DFT results

trigonal CsCaNpBr6 in P-31c by r2SCAN+U → magnetization M 0.44 Bohr magnetons per atom